Calculated properties

compound  functional  formation enthalpy [eV per atom]
L21 Ru₂MnGa  r²SCAN+rVV10  -0.3